Simulation summary

formula & system & method & remark & result \\
\hline
initially bare Al(110), after adsorbing 8.9 H per nm² & removal of one surface atom as AlH(g), 0.90 nm² cell & rev-vdW-DF2//r2SCAN+rVV10 & not checked against measurements; a rebuilt layer, which a real surface needn't reach; an upper bound & removal energy at the easiest site found, with any ligands taken from the surface 2.68 eV \\
dissociative electron ionisation of an isolated PtO molecule (products: Pt, O⁺, 2 e⁻) & - & ωB97M-V//ωB97X-D3(BJ) & not checked against measurements; includes a large, rough spin-orbit shift; a ground state's spin is unsure & 0 K thermochemical threshold energy 17.46 eV \\